Calculations on ZnMoO4 (space group P2/c) with DFT-r2SCAN yield an enthalpy of formation of -2.02 eV/atom. In the lab, ZnMoO4 (P-1) shows a formation enthalpy of -1139.7 kJ/mol. With rev-vdW-DF2, we obtain for Fe5Ni (space group P4/mmm) (remark: not the ground state; doubtful: it includes the strain energy of another functional's geometry) an enthalpy of formation of 0.08 eV/atom.